DFT results

r2SCAN predicts that SrCaTi2O6 [I-42m] (+1% uniaxial strain along [110], other dimensions held) has an energy relative to the unstrained structure of 0.967 meV per atom and a uniaxial stress (+ tensile, − compressive) of 3.096 GPa.
PET-OMat-S (machine-learned potential) predicts that tetragonal GaSbP2 [P-4m2] has a formation energy per atom of 0.12 eV atom⁻¹.